[r2SCAN meta-GGA] a-InGaZnO (In:Ga:Zn = 2:1:1), O atom (bonded to 1 In, 1 Ga and 1 Zn at 1.79 to 2.05 Å), quenched structure 2, no defects (remark: such values missed their lab check; a learned potential made the glass): oxygen-17 quadrupolar coupling C_Q = 5.42 MHz, EFG tensor asymmetry = 0.74
[r2SCAN meta-GGA] amorphous InGaZnO4 (cooled at 3 K/ps), O atom (bonded to 1 Ga and 2 Zn; 2.87 Å from the defect) at interstitial H (charge -1; as a hydroxyl; nearest metals Ga at 2.4 Å, In at 2.6 Å, Ga at 2.7 Å, Ga at 2.9 Å and Zn at 3.1 Å) (remark: such values missed their lab check; a learned potential made the glass; metals trap two of the electrons, and in HSE06 such forms are almost never as stable as charge +1): oxygen-17 quadrupolar coupling C_Q = 4.04 MHz, EFG tensor asymmetry = 0.18
[LAK on r2SCAN geometries] amorphous In-Ga-Zn oxide (In:Ga:Zn = 10:1:1), O atom (bonded to 3 In and 1 Zn; 3.26 Å from the defect) at interstitial H (charge -1; as a hydroxyl; nearest metals In at 2.6 Å, Ga at 2.7 Å, In at 2.7 Å, In at 3.1 Å and Zn at 3.2 Å) (remark: such values missed their lab check; a learned potential made the glass; metals trap two of the electrons, and in HSE06 such forms are almost never as stable as charge +1; includes a lasting rearrangement of the glass): oxygen-17 quadrupolar coupling C_Q = 1.63 MHz
[HSE06 on r2SCAN geometries] amorphous In-Zn oxide (In:Zn = 5:1), O atom (bonded to 4 In at 2.11 to 2.25 Å), defect-free, quenched sample 2 (remark: such values missed their lab check; a learned potential made the glass): oxygen-17 quadrupolar coupling C_Q = 1.64 MHz
[LAK on r2SCAN geometries] a-InGaZnO (In:Ga:Zn = 2:1:2), O atom (bonded to 2 In, 1 Ga and 1 Zn at 1.82 to 2.40 Å), quenched structure 1, no defects (remark: such values missed their lab check; a learned potential made the glass): oxygen-17 quadrupolar coupling C_Q = 3.17 MHz
[r2SCAN meta-GGA] amorphous In-Ga-Zn oxide (In:Ga:Zn = 1:2:1), O atom (bonded to 1 In, 1 Ga and 1 Zn; 3.58 Å from the defect) at interstitial H (charge -1; as a hydroxyl; nearest metals Zn at 2.4 Å, Ga at 2.5 Å, Zn at 2.6 Å, Ga at 2.7 Å and Zn at 2.7 Å) (remark: such values missed their lab check; a learned potential made the glass; it may ionize in a larger cell; metals trap two of the electrons, and in HSE06 such forms are almost never as stable as charge +1): oxygen-17 quadrupolar coupling C_Q = 5.96 MHz, EFG tensor asymmetry = 0.56
[LAK on r2SCAN geometries] a-InZnO (In:Zn = 1:5), O atom (bonded to 1 In and 3 Zn at 1.94 to 2.17 Å) (the lower in coupling of 2 such), quenched structure 1, no defects (remark: such values missed their lab check; a learned potential made the glass): oxygen-17 quadrupolar coupling C_Q = -2.84 MHz
[HSE06 on r2SCAN geometries] a-InZnO (In:Zn = 1:3), O atom (bonded to 2 In and 2 Zn; 2.90 Å from the defect) at an O vacancy (charge 0; the missing O was bonded to 1 In and 3 Zn; nearest metals Zn at 1.7 Å, Zn at 1.8 Å, In at 2.0 Å, Zn at 2.4 Å and In at 3.3 Å) (remark: such values missed their lab check; a learned potential made the glass): oxygen-17 quadrupolar coupling C_Q = 2.64 MHz
[HSE06 on r2SCAN geometries] amorphous In-Ga-Zn oxide (In:Ga:Zn = 1:1:2), O atom (bonded to 1 In, 1 Ga and 1 Zn; 2.77 Å from the defect) at an O vacancy (charge 0; the missing O was bonded to 2 Ga and 1 Zn; nearest metals Ga at 1.4 Å, Ga at 1.4 Å, Zn at 2.1 Å, In at 3.1 Å and Zn at 3.2 Å) (remark: such values missed their lab check; a learned potential made the glass): oxygen-17 quadrupolar coupling C_Q = 5.42 MHz
[HSE06 on r2SCAN geometries] a-InGaO (In:Ga = 1:1), O atom (bonded to 4 In; 2.88 Å from the defect) at an O vacancy holding one H (charge +1; as H on metal; the missing O was bonded to 3 In and 1 Ga; nearest metals Ga at 1.8 Å, In at 2.3 Å, In at 2.4 Å, Ga at 3.2 Å and In at 3.3 Å) (remark: such values missed their lab check; a learned potential made the glass): oxygen-17 quadrupolar coupling C_Q = 2.97 MHz
[HSE06 on r2SCAN geometries] amorphous form of Ga2O3, O atom (bonded to 4 Ga; 3.41 Å from the defect) at an O vacancy (charge +2; the missing O was bonded to 3 Ga; nearest metals Ga at 1.7 Å, Ga at 2.0 Å, Ga at 2.0 Å, Ga at 3.0 Å and Ga at 3.5 Å) (remark: such values missed their lab check; a learned potential made the glass; includes a lasting rearrangement of the glass): oxygen-17 quadrupolar coupling C_Q = -1.80 MHz
[r2SCAN meta-GGA] a-InGaZnO (In:Ga:Zn = 1:3:2), O atom (of a hydroxyl; neighbours Ga at 1.90 Å (which has 4 O), Zn at 2.00 Å (4 O); H at 0.975 Å; 0.97 Å from the defect) at an O vacancy holding two H (charge +2; as one H on metal and a hydroxyl; the missing O was bonded to 2 Ga and 1 Zn; nearest metals Ga at 1.9 Å, Ga at 2.0 Å, Zn at 2.9 Å, Ga at 3.3 Å and Ga at 3.3 Å) (remark: such values missed their lab check; a learned potential made the glass; the sign means little, as η is near 1): oxygen-17 quadrupolar coupling C_Q = 6.63 MHz, EFG tensor asymmetry = 0.81
[HSE06 on r2SCAN geometries] a-InGaZnO (In:Ga:Zn = 3:1:2), O atom (bonded to 3 In and 1 Zn at 1.95 to 2.25 Å), quenched structure 2, no defects (remark: such values missed their lab check; a learned potential made the glass): oxygen-17 quadrupolar coupling C_Q = -1.91 MHz
[r2SCAN with semicore states] a-InGaZnO (In:Ga:Zn = 5:1:3), O atom (bonded to 1 In, 1 Ga and 1 Zn at 1.77 to 2.18 Å), quenched structure 1, no defects (remark: such values missed their lab check; a learned potential made the glass): oxygen-17 quadrupolar coupling C_Q = 4.21 MHz
[r2SCAN meta-GGA] amorphous In-Ga-Zn oxide (In:Ga:Zn = 1:3:6), O atom (bonded to 1 In, 1 Ga and 2 Zn; 2.61 Å from the defect) at an O vacancy holding one H (charge +1; as H on metal; the missing O was bonded to 1 In, 2 Ga and 1 Zn; nearest metals Ga at 1.8 Å, Zn at 1.9 Å, In at 2.6 Å, Ga at 2.9 Å and Ga at 3.3 Å) (remark: such values missed their lab check; a learned potential made the glass; includes a lasting rearrangement of the glass): oxygen-17 quadrupolar coupling C_Q = 5.14 MHz, EFG tensor asymmetry = 0.46
[HSE06 on r2SCAN geometries] a-InGaZnO (In:Ga:Zn = 1:1:4), O atom (bonded to 1 In and 3 Zn; 3.04 Å from the defect) at an O vacancy holding one H (charge -1; as H on metal; the missing O was bonded to 4 Zn; nearest metals Zn at 1.1 Å, Zn at 1.6 Å, Zn at 2.2 Å, Zn at 3.2 Å and Zn at 3.3 Å) (remark: such values missed their lab check; a learned potential made the glass; metals trap two of the electrons, and in HSE06 such forms are almost never as stable as charge +1; includes a lasting rearrangement of the glass): oxygen-17 quadrupolar coupling C_Q = 2.66 MHz
[HSE06 on r2SCAN geometries] a-InGaO (In:Ga = 3:1), O atom (bonded to 2 In and 1 Ga at 1.85 to 2.21 Å), quenched structure 4, no defects (remark: such values missed their lab check; a learned potential made the glass): oxygen-17 quadrupolar coupling C_Q = 5.06 MHz
[LAK on r2SCAN geometries] a-InGaZnO (In:Ga:Zn = 2:2:1), O atom (bonded to 3 In; 2.62 Å from the defect) at interstitial H (charge -1; as H on metal; nearest metals In at 1.9 Å, In at 1.9 Å, Zn at 3.0 Å, Ga at 3.3 Å and In at 3.4 Å) (remark: such values missed their lab check; a learned potential made the glass; usually not the lowest form at this charge): oxygen-17 quadrupolar coupling C_Q = 4.45 MHz
[r2SCAN with semicore states] a-InGaO (In:Ga = 1:2), O atom (bonded to 4 In at 2.11 to 2.29 Å), quenched structure 2, no defects (remark: such values missed their lab check; a learned potential made the glass): oxygen-17 quadrupolar coupling C_Q = 2.47 MHz
[HSE06 on r2SCAN geometries] amorphous In-Ga-Zn oxide (In:Ga:Zn = 3:1:1), O atom (bonded to 3 In and 1 Ga; 3.94 Å from the defect) at interstitial H (charge -1; as a hydroxyl; nearest metals In at 2.7 Å, In at 2.7 Å, In at 3.0 Å, In at 3.3 Å and In at 3.5 Å) (remark: such values missed their lab check; a learned potential made the glass; it may ionize in a larger cell; metals trap two of the electrons, and in HSE06 such forms are almost never as stable as charge +1): oxygen-17 quadrupolar coupling C_Q = -1.78 MHz
[HSE06 on r2SCAN geometries] a-InGaZnO (In:Ga:Zn = 4:1:1), O atom (bonded to 3 In and 1 Zn at 2.11 to 2.19 Å), quenched structure 1, no defects (remark: such values missed their lab check; a learned potential made the glass; the sign means little, as η is near 1): oxygen-17 quadrupolar coupling C_Q = -1.92 MHz
[r2SCAN meta-GGA] a-GaZnO (Ga:Zn = 5:1), O atom (bonded to 3 Ga at 1.83 to 1.90 Å), quenched structure 1, no defects (remark: such values missed their lab check; a learned potential made the glass): oxygen-17 quadrupolar coupling C_Q = 6.66 MHz, EFG tensor asymmetry = 0.39
[r2SCAN meta-GGA] amorphous Ga-Zn oxide (Ga:Zn = 2:1), O atom (bonded to 2 Ga and 1 Zn at 1.83 to 2.00 Å), defect-free, quenched sample 1 (remark: such values missed their lab check; a learned potential made the glass): oxygen-17 quadrupolar coupling C_Q = 5.66 MHz, EFG tensor asymmetry = 0.78
[r2SCAN meta-GGA] amorphous Ga-Zn oxide (Ga:Zn = 1:5), O atom (bonded to 1 Ga and 2 Zn; 3.36 Å from the defect) at an O vacancy holding one H (charge -1; as H on metal; the missing O was bonded to 4 Zn; nearest metals Zn at 1.4 Å, Zn at 1.6 Å, Zn at 1.8 Å, Zn at 2.2 Å and Zn at 3.6 Å) (remark: such values missed their lab check; a learned potential made the glass; metals trap two of the electrons, and in HSE06 such forms are almost never as stable as charge +1): oxygen-17 quadrupolar coupling C_Q = 4.72 MHz, EFG tensor asymmetry = 0.58